Simulation summary

orthorhombic SiSe2 in Ibam | DFT-LDA | theoretical minimum vertical band gap 1.618 eV
PtFe2Ru in P4/mmm, (001)-plane biaxial strain: +1% | GGA-PBEsol | net magnetic moment μ 0.00 μ_B/atom
2H-gallium arsenide, ε = +1.5% along [0001], all other strain components zero | GGA-PBEsol | mean nearest-neighbour distance 2.469 Å | minimum first-shell coordination distance d_min of As 2.469 Å | distance from As to its farthest first-shell neighbor 2.496 Å
Al4Cu11Ag in P-4m2, (001)-plane biaxial strain: +1.5%, cell clamped out of plane | EAM (force field) (remark: doubtful: it relaxed to a cell whose proportions differ from the given one's by over 8%) | strain energy 4.066 meV per atom | mean biaxial stress (tension positive) 3.167 GPa
LaScAl2O6 in R32 | GGA-PBE | theoretical band-gap energy 3.72 eV
zinc-blende ZnS in F-43m | mBJ | theoretical band-gap energy 3.76 eV; vs lab value: band gap 3.68 eV (cubic, 298 K)
Ni2PtFe in R-3m, uniaxially strained by +0.5% along [0001] | GGA-PBEsol | a-axis lattice constant 2.603 Å | unit-cell parameter c 24.76 Å | density 12.62 g/cm^3 | mean nearest-neighbour distance 2.488 Å | minimum first-shell coordination distance d_min of Ni 2.449 Å | distance from Ni to its farthest first-shell neighbor 2.658 Å
CuMn7C2 in P4/mmm | DFT-LDA (remark: doubtful) | enthalpy of formation 0.15 eV atom⁻¹
ordered MgSn0.5Si0.5N2 in Aem2 | LAK (remark: doubtful: it includes the strain energy of another functional's geometry) | total energy with respect to the I-4-ordered phase 45.16 meV per atom
MoO3 (molybdenum trioxide) in Pm-3m, at the lattice parameters of OsO3 | PET-MAD-S 1.6 (machine-learned potential) | longitudinal wave velocity of the polycrystalline aggregate 9.541 km/s | aggregate shear-wave velocity VS 5.150 km/s | elastic-constant Debye temperature TD 728.1 K; vs lab value: unstrained MoO3 (Pnma): Debye temperature 340 K (calorimetric, specific heat)
GaAlAsSb in P3m1 | AM05 | average volume per atom 26.1 Å³ per atom
Ti3PdSi4 in Pm, -1% biaxial strain in the (001) plane | LAK | electronic DOS in a window of about ±0.2 eV centered on the Fermi energy 0.577 states/eV per atom
CaIn2Si2 in P4mm | r2SCAN meta-GGA (remark: doubtful) | electronic DOS in a window of about ±0.2 eV centered on the Fermi energy 0.145 states/eV per atom
TaSi3C4 in Cm | GFN1-xTB (tight binding) | average volume per atom 11.3 Å³ per atom
HgPt2Te3 in P-3m1, (0001)-plane biaxial strain: -2% | MACE-MPA-0 (machine-learned potential) | strain energy 6.200 meV per atom | mean biaxial stress (tension positive) -1.837 GPa
rock-salt hafnium carbide in Fm-3m, uniaxially strained by +0.5% along [001] | GGA-PBEsol (remark: without LO-TO splitting) | highest optical phonon frequency at Γ 459 cm⁻¹
Cd8Se3Te5 in Pm, Pm order with 50% unlike pairs | bond-order (force field) | average volume per atom 31.4 Å³ per atom
AlB5P6 in Amm2 | r²SCAN+D3(BJ) (remark: doubtful: it includes the strain energy of another functional's geometry) | enthalpy of formation 0.07 eV atom⁻¹
ordered Hf0.5Zr0.5O2 in Pc, (001)-plane biaxial strain: -1.5% | PET-MAD-S 1.6 (machine-learned potential) | average volume per atom 11.0 Å³ per atom
ZnHg2Te3 in C2 | DFT-LDA | theoretical minimum vertical band gap 0.690 eV
Sn4SSe3 in Pm | rev-vdW-DF2 | enthalpy of formation -0.50 eV atom⁻¹
AgO4I in I-42m, (001)-plane biaxial strain: +1%, cell clamped out of plane | vdW-DF-C09 | strain energy 1.175 meV per atom | mean biaxial stress (tension positive) 1.193 GPa
Ga3Ti2 in P4/m | GGA-PBE | enthalpy of formation -0.46 eV atom⁻¹
CuPt-ordered GaP0.5As0.5 | GGA-PBE | average volume per atom 22.2 Å³ per atom